compound, symmetry, functional, remark, magnetic moment [μB per atom], experiment
Rb3Cu2O5, Cmcm, r²SCANh, the magnetic order is undecided, 0.10, -
Sc3Se4, #65, r2SCAN, -, 0.00, -
Mg3B2N4, I213, r2SCAN, -, 0.00, -
BaMgGeTe4, I-4, r²SCAN+rVV10, -, 0.00, -
NiTiSiO5, Pnma, r²SCAN+U, -, 0.00, -
CaMgRh2O5, #55, r2SCAN, -, 0.00, -
Cu2MgSiTe4, I-42m, r2SCAN, -, 0.00, -
RaLa2Y2Sc2HfO12, #1, r2SCAN, -, 0.00, -
Ru2Ag3As5, #8, r²SCAN+rVV10, -, 0.00, -
Ni3VO4(AsO4), C2/m, r²SCAN+U, -, 0.00, -
Mn2FeOsO6, #146, r²SCAN+U, -, 0.20, -
Li2PdS2, Immm, r2SCAN, -, 0.00, -
Zn2Os2O7, #98, r2SCAN, -, 0.00, -
Pb2ScOsO6, #12, HSE06, -, 0.00, -
delafossite AgFeO2, R-3m, r²SCAN+U, -, 0.00, -
BaYNiO4, Pnma, r²SCAN+U, -, 0.00, -
TiV2O4, P-3m1, r²SCAN+U, the magnetic order is undecided, 0.00, -
NiAs-type chromium monotelluride, -, r²SCAN+rVV10, -, 2.00, saturation moment per atom 1.25 μB
BiGaO3, #6, optB86b-vdW, -, 0.00, -
YFeSi, #129, r2SCAN, -, 1.00, -
BaSnNbN3, #33, r2SCAN, -, 0.00, -
LuCrCoSi2, #129, r2SCAN, -, 0.00, -
Tb6CrTe2, #189, r2SCAN, 4f moments left out, 0.10, -
Pt2Os3O7, #62, r2SCAN, -, 0.00, -
alpha-antimony(III) oxide, -, r²SCAN+rVV10, -, 0.00, -
SbSe3, #1, r²SCAN+rVV10, -, 0.00, -
CoMoN2, #194, r2SCAN, -, 0.00, -
Ba2NiPdO5, #2, r2SCAN, -, 0.00, -
ReMnGe2, P21/m, r2SCAN, -, 0.00, -
La3TiP5, P63/mcm, r2SCAN, -, 0.00, -
Bi2NiSiS6, #140, r²SCAN+rVV10, -, 0.00, -
LiMg2CoFeS5, #156, r2SCAN, -, 0.00, -